First-principles data

With rev-vdW-DF2, we obtain for an ordered monolayer of the sulfonic acid C6H6O3S (R-SO3H → RSO3* + H*, R = phenyl, H* on a surface anion) on uncovered (110) surface of GeO₂ with the rutile structure (4.2 molecules/nm², 3 per cell) (remark: this kind of calculation missed its lab check; sensitive to the slab's thickness; such tilts were far too large; not every molecule is bonded to the surface; protons moved, so the layer isn't quite the equation's product) a mean tilt of the tails from the surface normal of 36 degrees.